| Formula | Space group | Case | Theory | Remark | Result | measured |
|---|---|---|---|---|---|---|
| HfSSe | P3m1 | - | DFT (LDA) | - | cell volume per atom 22 Å3/atom | - |
| diamond cubic elemental silicon | - | - | DFT (LDA) | - | bulk elastic modulus 97 GPa | bulk modulus = 99 GPa (diamond) |
| rhombohedral ZnSiN<sub>2</sub> (zinc silicon nitride) | R-3m, rhombohedral | - | PBE+D3(BJ) | - | m<sub>h</sub>* (harmonic average over directions) 0.681 m_0 | - |
| RuPd | P4/mmm | - | DFT-PBEsol | - | density of states within about 0.2 eV of the Fermi energy 1.563 states/eV per atom; mean Fermi speed 3.746 10⁵ m/s | - |
| trigonal yttrium oxide fluoride | - | -1.2% biaxial strain in the (0001) plane | DFT-PBEsol | - | unit-cell parameter a 3.716 Å; c lattice constant 18.96 Å; density 5.444 g/cm^3; mean nearest-neighbor separation 2.277 Å; shortest F–neighbor distance in the first coordination shell 2.392 Å; longest center-to-vertex distance in the F coordination polyhedron 2.694 Å | unstrained YOF (R-3m): a = 3.82, c = 18.97 Å; unstrained YOF (rhombohedral, R-3m): density = 5.23 g/cm³ (powder, X-ray density, X-ray diffraction) |
| orthorhombic TiSiO<sub>4</sub> (titanium orthosilicate) | Pmma, orthorhombic | +0.75% biaxial strain in the (001) plane | DFT-PBE | - | unit-cell parameter a 5.523 Å; cell parameter along the b axis 5.717 Å; c lattice constant 7.929 Å; density 1.856 g/cm^3; mean nearest-neighbor separation 1.689 Å; shortest Si–neighbor distance in the first coordination shell 1.633 Å | - |
| WVS3Te | P3m1 | - | r²SCAN+rVV10 | - | density of states within about 0.2 eV of the Fermi energy 0.267 states/eV per atom; electron spin polarization in an energy window around E<sub>F</sub> -63.42 %; maximum local spin moment 0.932 Bohr magnetons | - |
| monoclinic CoCuAl<sub>5</sub> | Cm, monoclinic | +1% biaxial strain in the (010) plane | PET-OMat-S (machine-learned potential) | - | cell volume per atom 14 Å3/atom | - |
| WTi3O8 | P2/m | +2.25% shear strain between [010] and [001] | DFT-PBE | doubtful | density of states within about 0.4 eV of the Fermi energy 0.396 states/eV per atom | - |
| orthorhombic Pb<sub>2</sub>ZrTiO<sub>6</sub> (lead zirconate titanate 50/50) | Imm2, orthorhombic | - | LDA+U | without LO-TO splitting | top zone-centre optical mode 826 cm^-1 | - |
| cubic ordered Mg<sub>0.75</sub>Cd<sub>0.25</sub>O | Pm-3m, cubic | -2% biaxial strain in the (001) plane | PET-OMAD-S (machine-learned potential) | - | energy difference ΔE with respect to the unstrained lattice 7.970 meV per atom; average in-plane stress (σ<sub>xx</sub> + σ<sub>yy</sub>)/2 (tensile > 0) -6.316 GPa | - |
| cubic NaYZr<sub>2</sub>O<sub>6</sub> | Fm-3m, cubic | - | DFT-PBE | - | G<sub>VRH</sub> 78.15 GPa; isotropic Young's modulus in the Voigt–Reuss–Hill (VRH) scheme 201.7 GPa; energy relative to the Amm2 phase 190.3 meV per atom | - |